We ran MACE-MPA-0 (machine-learned potential) on Ir2SbAsTe2 (Pm) and found that its highest Γ-point phonon frequency of the simulation cell is 217.5 cm^-1 and its excess enthalpy over a mechanical mixture of Pmn21 IrAsTe and Pmn21 IrSbTe is 20.42 meV per atom.